Simulation summary

compound  space group  theory  result
AgScO2  P63/mmc  r²SCAN  one-dimensional rms displacement of Ag atoms at 298 K 0.111 Å; one-dimensional rms displacement of Sc atoms at 298 K 0.075 Å; one-dimensional rms displacement of O atoms at 298 K 0.078 Å
Mn3V2O8  Cmce  r2SCAN+U  one-dimensional rms displacement of Mn atoms at 298 K 0.084 Å; one-dimensional rms displacement of V atoms at 298 K 0.068 Å; one-dimensional rms displacement of O atoms at 298 K 0.089 Å
Sc<sub>3</sub>SbTe<sub>3</sub>  I4<sub>1</sub>32  r2SCAN+rVV10  one-dimensional rms displacement of Sc atoms at 298 K 0.098 Å; one-dimensional rms displacement of Sb atoms at 298 K 0.084 Å; one-dimensional rms displacement of Te atoms at 298 K 0.097 Å
Sr6MgRu2O12  C2/m  r²SCAN  one-dimensional rms displacement of Sr atoms at 298 K 0.081 Å; one-dimensional rms displacement of Mg atoms at 298 K 0.068 Å; one-dimensional rms displacement of Ru atoms at 298 K 0.055 Å; one-dimensional rms displacement of O atoms at 298 K 0.091 Å
sodium manganese oxide (Na<sub>14</sub>Mn<sub>2</sub>O<sub>9</sub>)  P-3  r2SCAN+U  one-dimensional rms displacement of Na atoms at 298 K 0.109 Å; one-dimensional rms displacement of Mn atoms at 298 K 0.086 Å; one-dimensional rms displacement of O atoms at 298 K 0.094 Å
jarosite-type RbFe<sub>3</sub>(SeO<sub>4</sub>)<sub>2</sub>(OH)<sub>6</sub>  -  r2SCAN+U  one-dimensional rms displacement of Rb atoms at 298 K 0.104 Å; one-dimensional rms displacement of Fe atoms at 298 K 0.083 Å; one-dimensional rms displacement of H atoms at 298 K 0.159 Å; one-dimensional rms displacement of Se atoms at 298 K 0.081 Å; one-dimensional rms displacement of O atoms at 298 K 0.107 Å
Sc(HCO2)3  R-3c  r2SCAN+rVV10  one-dimensional rms displacement of Sc atoms at 298 K 0.125 Å; one-dimensional rms displacement of H atoms at 298 K 0.211 Å; one-dimensional rms displacement of C atoms at 298 K 0.135 Å; one-dimensional rms displacement of O atoms at 298 K 0.177 Å
Pu<sub>2</sub>Pd<sub>2</sub>In intermetallic  P4/mbm  r²SCAN  one-dimensional rms displacement of Pu atoms at 298 K 0.095 Å; one-dimensional rms displacement of Pd atoms at 298 K 0.108 Å; one-dimensional rms displacement of In atoms at 298 K 0.107 Å
Sr<sub>4</sub>N<sub>2</sub>S  Cmcm  r²SCAN  one-dimensional rms displacement of Sr atoms at 298 K 0.098 Å; one-dimensional rms displacement of N atoms at 298 K 0.110 Å; one-dimensional rms displacement of S atoms at 298 K 0.109 Å
hexagonal NiSe  P63/mmc  r²SCAN  one-dimensional rms displacement of Ni atoms at 298 K 0.089 Å; one-dimensional rms displacement of Se atoms at 298 K 0.082 Å
Li6PS5I  Cc  r²SCAN  one-dimensional rms displacement of Li atoms at 298 K 0.175 Å; one-dimensional rms displacement of P atoms at 298 K 0.106 Å; one-dimensional rms displacement of S atoms at 298 K 0.123 Å; one-dimensional rms displacement of I atoms at 298 K 0.139 Å
monoclinic neodymium aluminum borate (NdAl₃(BO₃)₄)  C2/c  r²SCAN  one-dimensional rms displacement of Nd atoms at 298 K 0.070 Å; one-dimensional rms displacement of Al atoms at 298 K 0.059 Å; one-dimensional rms displacement of B atoms at 298 K 0.063 Å; one-dimensional rms displacement of O atoms at 298 K 0.072 Å
CoIn2O4  Fd-3m  r2SCAN+U  one-dimensional rms displacement of Co atoms at 298 K 0.074 Å; one-dimensional rms displacement of In atoms at 298 K 0.068 Å; one-dimensional rms displacement of O atoms at 298 K 0.075 Å
potassium beryllium phosphide (K<sub>4</sub>BeP<sub>2</sub>)  R-3m  r2SCAN+rVV10  one-dimensional rms displacement of K atoms at 298 K 0.175 Å; one-dimensional rms displacement of Be atoms at 298 K 0.134 Å; one-dimensional rms displacement of P atoms at 298 K 0.148 Å
praseodymium gallium oxide (PrGaO<sub>3</sub>)  Pnma  r²SCAN  one-dimensional rms displacement of Pr atoms at 298 K 0.068 Å; one-dimensional rms displacement of Ga atoms at 298 K 0.059 Å; one-dimensional rms displacement of O atoms at 298 K 0.077 Å
strontium copper zirconium selenide (Sr<sub>2</sub>Cu<sub>2</sub>ZrSe<sub>5</sub>)  C2/m  r²SCAN  one-dimensional rms displacement of Sr atoms at 298 K 0.128 Å; one-dimensional rms displacement of Cu atoms at 298 K 0.124 Å; one-dimensional rms displacement of Zr atoms at 298 K 0.104 Å; one-dimensional rms displacement of Se atoms at 298 K 0.100 Å